Calculated properties

crystal, symmetry, case, method, remark, result
Al(111)/w-Al0.67Sc0.33N(0001)/Al(111) capacitor in short circuit, -, "8 cation planes thick, ordered alloy with zigzag chains of the rarer cation, fcc Al strained to fit the film, abrupt single-domain model, with 1/3 N removed for each outermost cation at its top interface, polarized away from the top interface", r²SCAN+rVV10, not checked against measurements, out-of-plane zero-field polarization of the structure in the film's middle (counted from the layered hexagonal structure) 107.6 μC/cm²; electric displacement field in the film's middle 108.6 μC/cm²; out-of-plane strain in the film's middle (relative to the bulk at the same in-plane lattice) 0.2 %; mean out-of-plane polar cation-anion offset in the bulk 0.50 Å
amorphous HfO2 surface at a coverage of 6.7 OH per nm², -, "C atom (bonded to 2 H, N and C; one of 2 alike) of intact adsorbed trimethyl(pyrrolidino)silane, surface coverage 0.84 nm⁻²", PBEsol ΔSCF on r²SCAN+rVV10 geometries, "its lab check passed, but had no case like this; one small patch, and a learned potential made the glass", "core-level C 1s binding energy (from the vacuum level of the adsorbate-free surface, calibrated to one measured line) 289.86 eV"
D023 zirconium trialuminide, "I4/mmm, no. 139", at the r2SCAN equilibrium geometry, r²SCAN with spin–orbit coupling, -, "product ρλ of resistivity and mean free path (constant mean free path, along a) 16.3 ×10⁻¹⁶ Ω m²; product ρλ of resistivity and mean free path (constant mean free path, along c) 30.4 ×10⁻¹⁶ Ω m²; product ρλ of resistivity and mean free path (constant mean free path, from the conductivity's mean over directions) 19.2 ×10⁻¹⁶ Ω m²"
pre-reactive complex for the protonolysis reaction TaCl5 + N2H4 → Ta(NH2NH)Cl4 + HCl in the gas phase, -, singlet spin state, r²SCAN-D4//ωB97X-D3(BJ), not checked against measurements, enthalpy at 298 K relative to the separated reactants -123.7 kJ/mol
anatase TiO2 co-doped with 1 Ga substituting for Ti and 1 interstitial H per 16 formula units, -, "lowest-energy arrangement identified, zero stress, space group P1, ideal anatase setting with a ≤ b, monodomain, clamped (constant-strain) response at 0 K", r²SCAN+rVV10 with PBEsol's Born charges and ε∞, this method missed its lab check, mean static permittivity 44.5; static permittivity along a 53.6; static permittivity along b 54.2; static permittivity along c 25.7
Ru(10-15): cyclo[C(CH2CH3)CH2CH2CH2CH2]* → cyclo[C(CH2CH3)CH2CH2CH2CH]* + H*, -, -, optB88-vdW//rev-vdW-DF2, not checked against measurements, reaction energy (each species adsorbed separately) -0.71 eV
isolated Mo adatom on 2 ML of pseudomorphic Ru on Ir(111), -, -, transition-state theory on r²SCAN+rVV10, not checked against measurements; the program warned about an electronic state; the added element's arrangement is assumed, rate per path of hopping in the easiest direction (25 °C) 480 s⁻¹; rate per path of hopping in the easiest direction (100 °C) 44000 s⁻¹; rate per path of hopping in the easiest direction (250 °C) 7.7e+06 s⁻¹; rate per path of hopping in the easiest direction (400 °C) 1.4e+08 s⁻¹
indium–osmium neutral-atom pair in isolation, -, "different orbitals for different spins, lowest state found", scalar-relativistic r²SCAN, -, expectation value of S² (0.9 Å apart) 0.75; expectation value of S² (1 Å apart) 0.76; expectation value of S² (1.1 Å apart) 0.82; expectation value of S² (1.2 Å apart) 0.83; expectation value of S² (1.3 Å apart) 0.79; expectation value of S² (1.4 Å apart) 0.77
clean Cu(111), -, "H2O adsorbed on a full inhibitor layer of pivalic acid (bound by tBuCOOH → C5H9O2* + ½ H2; 3.4 per nm²), 1.48 nm² supercell", r²SCAN+rVV10, -, "change in the cell's dipole moment on adsorption (positive if its positive end points outward) 0.15 e Å; change in work function on adsorption -0.18 eV; zero-point correction to the adsorption energy 0.12 eV; harmonic entropy of adsorption (250 °C, 1 bar) -157 J/(mol K)"
the aqueous cleavage of the B-O bond of B(OH)2-OH by H2O2 (keeping its O-O bond), -, "3 further explicit waters, etchant at 1 mol/L, associative path", ωB97M-V/SMD//B3LYP-D4, this method missed its lab check; the change with temperature is unreliable, "Gibbs energy barrier at 80 °C (largest rise from the reactants or any minimum reached first) 72.4 kJ/mol; log10 of the Eyring rate per bond in s⁻¹ (80 °C, 1 mol/L of etchant) 2.2"
zinc–bismuth neutral-atom pair in isolation, -, "head-on approach along the lowest potential curve found, at the stated c.m. energy", scalar-relativistic CCSD(T), not checked against measurements, distance of closest approach (at 300 eV) 0.926 Å
wurtzite AlN with In on 41.7% of the cation sites, -, "stress-free, one quasi-random Al28In20N48 cell, single domain", LDA, the same calculation in r2SCAN+rVV10 missed its lab check, "piezoelectric constant d33 6.1 pm/V; piezoelectric constant d31 -2.9 pm/V; piezoelectric constant d15 -5.4 pm/V; piezoelectric constant d33,f of a clamped film (along c) 4.13 pm/V"
reaction cyclo[CH(SiI3)CHCHCHCH]* → cyclo[CH(SiI2)CHCHCHCH]* + I* on Si-terminated hexagonal MoSi2(10-11), -, -, r²SCAN+rVV10//rev-vdW-DF2, not checked against measurements; the surface itself rearranges, reaction energy (each species adsorbed separately) -1.30 eV
aqueous [TaO(C2H4NO2)(OH)3]⁻, -, "distorted octahedral, singlet, ligand bound by 1 amine N and 1 carboxyl O; ligand, in any protonation state: glycinate", ωB97M-V/SMD//B3LYP-D4 with no outer waters, -, Wiberg bond order from Ta to the ligand's carboxyl O 0.32; Wiberg bond order from Ta to the ligand's amine N 0.33; Wiberg bond order from Ta to oxo 1.65; lowest Wiberg bond order from Ta to hydroxide 0.73; highest Wiberg bond order from Ta to hydroxide 0.79
V_S near the a-HfO2/1L-WS2 interface, -, "1.5 Å into the monolayer WS2 from interface 1, total charge 0, reaction: the S vacancy + H2 → 2 H on its cations", HISS, one path at one site in one model; a lower spin state wasn't relaxed; not checked against measurements, energy of the transition state relative to the neutral site alone and H2 in the gas 0.89 eV
gaseous SiHBrI2, -, name: bromodiiodosilane, PBE0-D3(BJ)//ωB97X-D3(BJ), not checked against measurements, adiabatic ionization energy (the cation is rearranged) 9.18 eV; vertical electron affinity 0.26 eV; adiabatic electron affinity 1.47 eV; anion vertical detachment energy 2.68 eV
one Zn atom on free-standing monolayer 1H-WS2 with a vacancy of one W and all its six S neighbours, -, -, r²SCAN+rVV10, this method missed its lab check; the empty opening is metastable, "binding energy (at its deepest site, against the free atom, positive if bound) 4.28 eV; energy relative to bulk Zn (at its deepest site) -2.59 eV; energy relative to an adatom on the pristine sheet (at its deepest site) -4.11 eV"
Ir self-diffusion along the coincidence interface of Ir(111) with N-terminated TiN(111), -, "domain-matched at 16:13 surface unit cells, 13.9° twist, TiN carrying strains of 0.8% and 0.8%", RPBE, the same calculation in r2SCAN missed its lab check; an idealized interface, formation energy of the Ir vacancy 0.44 eV; formation energy of the Ir self-interstitial 0.26 eV
(11-24) twin boundary of MoP with the WC structure, -, -, PBEsol + Landauer transport, the same calculation in r2SCAN missed its lab check on pure metals' clean boundaries, specific resistance 1.39 fΩ m²; mean electron reflection probability 50.8 %; Landauer conductance per area 0.3648 ×10¹⁵ S/m²
the gas-phase silylation SiH2I2 + Si2H6 → SiH3SiHI2 + SiH4, -, -, transition-state theory with Eckart tunneling on CCSD(T)//ωB97X-D3(BJ), "not checked against measurements; its basis overbinds saddles with such heavy atoms, so the barrier is probably too low", "log10 of the rate constant in cm³ molecule⁻¹ s⁻¹ (100 °C, high-pressure limit) -50.2; log10 of the rate constant in cm³ molecule⁻¹ s⁻¹ (200 °C, high-pressure limit) -42.7; log10 of the rate constant in cm³ molecule⁻¹ s⁻¹ (300 °C, high-pressure limit) -37.8; log10 of the rate constant in cm³ molecule⁻¹ s⁻¹ (400 °C, high-pressure limit) -34.4"
wurtzite AlN, P63mc, "interstitial H next to interstitial H, charge -1, spin 1/2, about C3v symmetry, nucleus: H with 3 Al at 1.75 to 1.76 Å, part of the defect, 2.22 Å from the atom with the most spin", r²SCAN on HSE06 geometries, this charge is never the stable one, isotropic ¹H hyperfine coupling a 10.3 MHz; axial ¹H hyperfine coupling b (A∥ = a + 2b) 3.85 MHz; net spin on the atom (in its Voronoi cell) 0.003 electrons
Si–N bond cleavage by aqueous HF2⁻ in the silicon nitride cluster model Si(NHSiH3)2F-NHSiH3, -, "3 additional explicit water molecules, 1 M etchant, associative mechanism", ωB97M-V/SMD//B3LYP-D4, this method missed its lab check, electronic energy of the reactant complex relative to the separated reactants -34.2 kJ/mol; electronic energy of the first transition state relative to the separated reactants (Si-F forms) -20.9 kJ/mol; electronic energy of the first intermediate relative to the separated reactants (adduct) -62.1 kJ/mol; electronic energy of the second transition state relative to the separated reactants (2 H transfers) -41.6 kJ/mol; electronic energy of the second intermediate relative to the separated reactants (adduct) -80.9 kJ/mol; electronic energy of the third transition state relative to the separated reactants (Si-N breaks) -52.5 kJ/mol
"Ge substituting for In, with H added, near the a-HfO2/a-In2O3 interface", -, "depth in a-In2O3 = 3.1 Å, relative to interface 1", HSE06, one site in one model; includes a wider rearrangement of the stack; not checked against measurements, binding energy (positive if bound) relative to interstitial H 4.9 Å into the amorphous In2O3 (Fermi level at the VBM of amorphous In2O3) -0.32 eV; binding energy (positive if bound) relative to interstitial H 4.9 Å into the amorphous In2O3 (Fermi level at mid-gap of amorphous In2O3) -0.32 eV; binding energy (positive if bound) relative to interstitial H 4.9 Å into the amorphous In2O3 (Fermi level at the CBM of amorphous In2O3) -0.34 eV
surface reaction Al(C2H5)2F_ads → Al(C2H5)F_ads + C2H5_ads at the Al/Rh-terminated (110) surface of RhAl, -, -, harmonic transition-state theory on r²SCAN+rVV10//rev-vdW-DF2, the same calculation in rev-vdW-DF2 missed its lab check on barriers, "log10 of the forward rate constant in s⁻¹ (200 °C) 11.9; log10 of the forward rate constant in s⁻¹ (300 °C) 12.1; log10 of the forward rate constant in s⁻¹ (400 °C) 12.3; log10 of the backward rate constant in s⁻¹ (300 °C, per site at unit coverages) 10.7; log10 of the reaction probability per collision from the gas (300 °C) 0.0"
the aqueous cleavage of the Si-N bond of Si(NHSiH3)2(OH)-NHSiH3 (a cluster model of silicon nitride) by acid hydrolysis with H3O⁺, -, "3 further explicit waters, etchant at 1 mol/L, associative path", LC-ωPBE-D3(BJ)/SMD//B3LYP-D4, this method missed its lab check; the change with temperature is unreliable; ωB97M-V's Si-N barriers are far below those from measured etch rates, "log10 of the Eyring rate per bond in s⁻¹ (80 °C, 1 mol/L of etchant) 3.4; log10 of the Eyring rate per bond in s⁻¹ (160 °C, 1 mol/L of etchant) 3.3"
amorphous GaZnO_x (Ga/Zn = 1/2), -, "O atom (bonded to 1 Ga and 3 Zn; 3.58 Å from the defect) at interstitial H (charge +1; as a hydroxyl; nearest metals Ga at 2.4 Å, Zn at 2.4 Å, Zn at 2.4 Å, Zn at 2.7 Å and Zn at 2.9 Å)", r2SCAN, "not checked against measurements; a learned potential made the glass; includes a lasting rearrangement of the glass; without the cell's charged background, about 0.2 eV higher per unit of positive charge; with the core hole its sign may differ", initial-state O 1s binding-energy shift (relative to its element's mean in the defect-free film) 0.21 eV; initial-state O 1s binding-energy shift (relative to the same atom without the defect) 0.35 eV
tantalum trialuminide, "I4/mmm, no. 139", "stoichiometric compound, Al3Ti-type (D0_22) structure", r²SCAN + transition-state theory with r²SCAN vibrations, this method missed its lab check on diffusion in compounds; a lower path may exist, Arrhenius activation energy at 300 °C of the net-transport (not tracer) diffusivity of whole formula units (in the basal plane) 4.32 eV; log10 of the net-transport (not tracer) diffusivity of whole formula units in cm²/s at 100 °C (in the basal plane) -58.4; log10 of the net-transport (not tracer) diffusivity of whole formula units in cm²/s at 300 °C (in the basal plane) -38.0; log10 of the net-transport (not tracer) diffusivity of whole formula units in cm²/s at 400 °C (in the basal plane) -32.3; prefactor of the net-transport (not tracer) diffusivity of whole formula units (in the basal plane) 1 cm²/s; activation volume of the net-transport (not tracer) diffusivity of whole formula units (in the basal plane) 1.62 atomic volumes
reaction Mo((CH3)3CN)* → Mo(CH3C(CH2)(CH3)N)* + H* on Mo/N-terminated β-Mo2N(001), -, -, harmonic transition-state theory on r²SCAN+rVV10//rev-vdW-DF2, the same calculation in rev-vdW-DF2 missed its lab check on barriers; the program warned about an electronic state, log10 of the forward rate constant in s⁻¹ (200 °C) 3.9; log10 of the forward rate constant in s⁻¹ (300 °C) 5.4; log10 of the forward rate constant in s⁻¹ (400 °C) 6.4
HfZrO4, Pc, "F on O's site next to N on O's site, an ordered alloy, in its lowest form at each charge", HSE06, not checked against measurements, "lowest principal value of the elastic dipole (positive if it expands the crystal) (charge +2, Fermi level at the valence band top) 4.6 eV; middle principal value of the elastic dipole (positive if it expands the crystal) (charge +2, Fermi level at the valence band top) 8.2 eV; highest principal value of the elastic dipole (positive if it expands the crystal) (charge +2, Fermi level at the valence band top) 11.4 eV"
amorphous In-Ga oxide (In:Ga = 2:1), -, "In atom (bonded to 6 O at 2.10 to 2.25 Å), defect-free, quenched sample 2", LAK on r²SCAN geometries, "such values missed their lab check, which had only other elements; a learned potential made the glass", quadrupole coupling C_Q of ¹¹⁵In 142 MHz
gaseous MoF4(OH)⁻, -, "triplet, anion of: tetrafluoro(hydroxo)molybdenum", r²SCAN-D4//ωB97X-D3(BJ), "the singlet is spin-contaminated, so the true gap is probably about twice this", electronic energy of the singlet relative to the triplet 0.43 eV
third transition state in the aqueous cleavage of the Si-O bond of Si(OH)3-OB(OH)2 (a cluster model of borosilicate glass) by HF, -, "3 further explicit waters, etchant at 1 mol/L, associative path; at this point: Si-O breaks", B3LYP-D4/C-PCM, -, Si-O distance (bond to the leaving group) 2.224 Å; magnitude of the imaginary frequency 116 cm-1